Simulation summary

Compound & System & Functional & Remark & Result \\
\hline
amorphous Ta2O5 with a surface OH density of 4.7 nm⁻² & C atom (in C6H15O3Ti; bonded to H, O and 2 C; one of 2 alike) of the adsorbed product of the step O-Ti(OiPr)3* + H2O → O-Ti(OH)(OiPr)2* + iPrOH (earlier: Ti(OiPr)4 binds at O-H and loses OiPr as iPrOH), surface concentration Γ = 0.79 nm⁻² & r²SCAN+rVV10 & one small patch, and a learned potential made the glass; the surface is metastable, as it has a lower form; the product may have lower forms & r(C-H) 1.10 angstrom; r(C-O) 1.43 angstrom; r(C-C) 1.52 angstrom; vertical position with respect to the top non-H surface atom prior to adsorption 0.8 angstrom \\
bare RuAl(110) & C atom (bonded to H, C and 2 Co, and to Al of the surface) of intact adsorbed dicobalt hexacarbonyl tert-butylacetylene, coverage 1.00 per nm² & r²SCAN+rVV10 & partly dissociated, with a bond stretched by over 18%; at best metastable, as a reacted form is lower & r(C-H) 1.13 angstrom; r(C-C) 1.40 angstrom; shortest C-Co bond distance 2.19 angstrom; largest bonded C–Co distance 2.22 angstrom; adsorbate–substrate bond distance d(C–Al) 2.17 angstrom; vertical position with respect to the top non-H surface atom prior to adsorption 1.9 angstrom \\